[v2-sregTM] Ba2RuGaO6 (Fm-3m) (remark: not the ground state): largest single-site spin moment (m_max) = 1.864 μB